* scandium oxychloride (No. 59): r²SCAN+rVV10 elastic modulus c11 157 GPa, elastic modulus c12 45.9 GPa, elastic modulus c13 13.0 GPa, elastic modulus c22 146 GPa, elastic modulus c23 14.0 GPa, elastic modulus c33 29.5 GPa
* WFe4Pt (No. 216): r2SCAN elastic modulus c11 295 GPa, elastic modulus c12 160 GPa, elastic modulus c44 131 GPa
* SmNiC2 (Amm2): r2SCAN elastic modulus c44 132 GPa, elastic modulus c55 95.5 GPa, elastic modulus c66 83.3 GPa
* SrLaMgTaO6 (No. 7): r2SCAN elastic modulus c44 99.0 GPa, elastic modulus c55 94.1 GPa, elastic modulus c66 71.6 GPa, elastic modulus c15 2.6 GPa, elastic modulus c25 0.2 GPa, elastic modulus c35 -0.7 GPa
* C18H16O4S2 (No. 2): r²SCAN+rVV10 elastic modulus c11 23.6 GPa, elastic modulus c12 7.0 GPa, elastic modulus c13 16.8 GPa, elastic modulus c22 26.3 GPa, elastic modulus c23 8.5 GPa, elastic modulus c33 18.4 GPa
* Ca2PtAu3Ga4 (No. 115): r2SCAN elastic modulus c11 113 GPa, elastic modulus c12 64.0 GPa, elastic modulus c13 84.0 GPa, elastic modulus c33 140 GPa, elastic modulus c44 31.0 GPa, elastic modulus c66 16.5 GPa
* BaMn2C2 (No. 139): r2SCAN elastic modulus c11 220 GPa, elastic modulus c12 13.3 GPa, elastic modulus c13 44.4 GPa, elastic modulus c33 149 GPa, elastic modulus c44 23.6 GPa, elastic modulus c66 82.2 GPa
* ZnAl4As4Se (R3m): r2SCAN elastic modulus c11 137 GPa, elastic modulus c12 45.4 GPa, elastic modulus c13 37.0 GPa, elastic modulus c33 146 GPa, elastic modulus c44 36.7 GPa, elastic modulus c14 -12.5 GPa
* FeSb3(PO4)6 (No. 146): r²SCAN+U elastic modulus c11 134 GPa, elastic modulus c12 19.7 GPa, elastic modulus c13 53.0 GPa, elastic modulus c33 117 GPa, elastic modulus c44 55.3 GPa, elastic modulus c14 -9.4 GPa
* Y3Ni4 (No. 71): r2SCAN elastic modulus c44 36.9 GPa, elastic modulus c55 33.9 GPa, elastic modulus c66 33.2 GPa
* La3Co2Ge4 (No. 12): r2SCAN elastic modulus c44 37.4 GPa, elastic modulus c55 40.8 GPa, elastic modulus c66 58.1 GPa, elastic modulus c15 11.2 GPa, elastic modulus c25 3.9 GPa, elastic modulus c35 -3.5 GPa
* Ca2PdSn (Amm2): r2SCAN elastic modulus c11 38.6 GPa, elastic modulus c12 31.0 GPa, elastic modulus c13 46.4 GPa, elastic modulus c22 64.0 GPa, elastic modulus c23 28.5 GPa, elastic modulus c33 75.6 GPa
* BaMg5Zn2 (Immm): r2SCAN elastic modulus c11 38.0 GPa, elastic modulus c12 31.9 GPa, elastic modulus c13 32.4 GPa, elastic modulus c22 68.8 GPa, elastic modulus c23 13.5 GPa, elastic modulus c33 63.2 GPa
* Cd2P3Cl (No. 15): r2SCAN elastic modulus c11 88.7 GPa, elastic modulus c12 46.5 GPa, elastic modulus c13 25.1 GPa, elastic modulus c22 75.7 GPa, elastic modulus c23 29.3 GPa, elastic modulus c33 84.8 GPa
* Mg2Fe3Sb (No. 166): r2SCAN elastic modulus c11 167 GPa, elastic modulus c12 62.9 GPa, elastic modulus c13 47.0 GPa, elastic modulus c33 183 GPa, elastic modulus c44 52.8 GPa, elastic modulus c14 12.1 GPa
* Sr2Pt7O18 (No. 2): r2SCAN elastic modulus c11 253 GPa, elastic modulus c12 96.0 GPa, elastic modulus c13 96.7 GPa, elastic modulus c22 265 GPa, elastic modulus c23 103 GPa, elastic modulus c33 193 GPa
* MgRhZn2 (No. 139): r2SCAN elastic modulus c11 143 GPa, elastic modulus c12 118 GPa, elastic modulus c13 99.6 GPa, elastic modulus c33 174 GPa, elastic modulus c44 75.3 GPa, elastic modulus c66 90.6 GPa
* Pb2Zn3(PO4)2(TeO3)2 (No. 14): r2SCAN elastic modulus c46 1.0 GPa
* C5H8N2O5 (No. 2): r²SCAN+rVV10 elastic modulus c44 9.9 GPa, elastic modulus c55 7.6 GPa, elastic modulus c66 9.0 GPa, elastic modulus c14 -1.7 GPa, elastic modulus c15 -3.6 GPa, elastic modulus c16 -3.7 GPa
* Ta5GeSi2 (No. 140): r2SCAN elastic modulus c11 424 GPa, elastic modulus c12 119 GPa, elastic modulus c13 141 GPa, elastic modulus c33 376 GPa, elastic modulus c44 144 GPa, elastic modulus c66 131 GPa
* Sc7Cu2Te2 (No. 44): r2SCAN elastic modulus c44 39.2 GPa, elastic modulus c55 43.5 GPa, elastic modulus c66 56.2 GPa
* Nb2MoB2 (No. 127): r2SCAN elastic modulus c11 561 GPa, elastic modulus c12 117 GPa, elastic modulus c13 152 GPa, elastic modulus c33 499 GPa, elastic modulus c44 206 GPa, elastic modulus c66 175 GPa
* wadsleyite-type manganese orthogermanate: r²SCAN+U elastic modulus c11 269 GPa, elastic modulus c12 107 GPa, elastic modulus c13 114 GPa, elastic modulus c22 263 GPa, elastic modulus c23 114 GPa, elastic modulus c33 220 GPa
* Zr2IrCu (P21/m): r2SCAN elastic modulus c11 213 GPa, elastic modulus c12 128 GPa, elastic modulus c13 115 GPa, elastic modulus c22 240 GPa, elastic modulus c23 140 GPa, elastic modulus c33 184 GPa